DFT results

| Compound | Symmetry | Case | Functional | Result |
|---|---|---|---|---|
| Ba2TaN3 | C2/c | C substituting for N (site 1 of 4), 1 in 12 | r²SCAN | total magnetization of the cell 1 Bohr magnetons; largest on-site spin moment 0.377 Bohr magnetons |
| Ba2CuO3 | Immm | Nb substituting for Cu, 1 in 5 | r²SCAN | D(E) averaged from about 0.4 eV below to about 0.4 eV above E$_{F}$ 0.157 states/eV per atom |
| orthorhombic Fe$_{2}$NiSn$_{3}$ | Cmmm | - | PBEsol+DMFT | computed E$_{gap}$ 0.0 eV |
| triclinic SnAu$_{2}$F$_{8}$ | P$\bar{1}$ | - | SevenNet-l3i5+D3(BJ) (machine-learned potential) | volume per atom 16 Å^3/atom |